Simulation summary

[HSEsol] orthorhombic Au3Zn13 (Amm2, No. 38), neutral N(i) defect, supercell size: 32 atoms: density of states within about 0.4 eV of the Fermi level = 0.219 states/eV per atom